Compound & Symmetry & Case & Method & Remark & Result \\
\hline
α-trisilicon tetranitride & - & substitutional P on the Si site (PSi), Wyckoff 6c, CN = 4 (N), d_avg = 1.73 Å, growth conditions minimizing the formation energy, with μ_P − μ_P(element) = 0 eV and μ_Si − μ_Si(element) = -1.6 eV & r2SCAN with HSE06 band edges & not checked against measurements & E_f(q = +1, E_F = E_VBM) -1.66 eV; E_f(q = 0, E_F = E_VBM) 3.11 eV; E_f(q = -1, E_F = E_VBM) 7.03 eV; E_form (E_F at midgap) 1.41 eV \\
4H-SiC & P63mc & Ca on C's site, on the 2b site with 4 Si neighbours at a mean 1.88 Å, in the growth that favours it most, with chemical potentials relative to the elements of -0.63 eV for Ca and -0.03 eV for C & r2SCAN with HSE06 band edges & not converged with the cell's size; an unsure finite-size correction; not checked against measurements & E_f(q = +4, E_F = E_VBM) 6.06 eV; E_f(q = +3, E_F = E_VBM) 6.47 eV \\
sinoite (disilicon dinitride oxide) & - & substitutional S on the N site (SN), best-case growth conditions for incorporation, μ_S = -1.14 eV and μ_N = -2.3 eV with the elemental standard states as zero & r2SCAN with HSE06 band edges & not converged with the cell's size; an unsure finite-size correction; not checked against measurements & E_f(q = -3, E_F = E_VBM) 19.93 eV; E_f(q = -4, E_F = E_VBM) 27.46 eV \\
rhombohedral yttrium oxide fluoride & - & substitutional Na on the Y site (NaY), best-case growth conditions for incorporation, μ_Na = -2.4 eV and μ_Y = -8.04 eV with the elemental standard states as zero & r2SCAN with HSE06 band edges & not checked against measurements & E_f(q = 0, E_F = E_VBM) 3.67 eV; E_f(q = -1, E_F = E_VBM) 5.26 eV; E_f(q = -2, E_F = E_VBM) 6.97 eV; E_form (E_F at midgap) 0.33 eV \\